Simulation summary

compound	case	functional	remark	stable charge across the gap of amorphous In2O3 [e]
extra H atom at an interstitial site near the amorphous HfO2/amorphous In2O3 interface	within amorphous In2O3, 2.1 Å off interface 2, attached to 1 O in charge state q = +1, to 1 In in charge state q = -1	r2SCAN	one site in one model; shallow levels aren't counted	1